Calculated properties

r2SCAN+D3(BJ) gives a neutral Ca-on-Pd antisite (site 3 of 4) in Ca2Pd7GaP3 in I-4m2 (26-atom cell, from the pure elements) a formation energy of 0.5 eV.
DFT-HSE06 gives neutral Zr on the Ti site (site 5 of 5) in Zr$_{2}$Ti$_{6}$Si$_{7}$Ge in Cm (32-atom cell, chemical potentials of the pure elements) (remark: doubtful: it includes the strain energy of another functional's geometry) a formation energy of -0.5 eV.
DFT-r2SCAN gives a neutral missing K atom in potassium tetrafluorobromate in I4/mcm (24-atom cell, chemical potentials of the pure elements) a formation energy of 6.6 eV.
DFT (LDA) predicts that a neutral native Ca interstitial in CaAg$_{8}$Zn$_{4}$ in C2/m (26-atom cell, chemical potentials of the pure elements) (remark: doubtful: it includes the strain energy of another functional's geometry) has a formation energy of 0.7 eV.